According to rev-vdW-DF2, the dissociation step *Mo(C₆H₆)(CO) → *Mo(CO) + *C₆H₆ on O/Mo(110) with 8.0 O atoms per nm² already on the surface (in-plane cell area 1.12 nm²) (remark: this method puts whole depositions too far uphill; the layer rearranges into a higher form than its reference, and a lower one may exist) has an energy of reaction with all species adsorbed separately of 0.54 eV. At the r2SCAN+rVV10 level, one Ru atom on a free-standing octahedral (1T) HfS₂ monolayer missing one S atom from its upper face (adsorbed from below) (remark: this method missed its lab check) shows a vertical displacement from the sheet midplane, upward positive of -1.48 angstrom.